First-principles data

According to HSE06 (partly with r²SCAN force constants) + T-matrix and Boltzmann transport, a strontium atom occupying a silicon lattice site (Sr_Si) in 3C-silicon carbide (space group F-43m, #216) (defect charge +2, spin moment 2 μB, concentration 1·10²⁰ cm⁻³, neglecting scattering by free electrons and holes) (remark: the same calculation in r2SCAN missed its lab check on dopants that give free carriers; the defect's scattering is probably a little low; leaves out scattering by the defect's spin or reorientation; may not be converged in the phonon mesh; from a small supercell, whose images affect the defect strongly) has a reduction of the lattice thermal conductivity at 300 K of 67 % and an added thermal resistivity at 300 K of 3.8 m K/kW.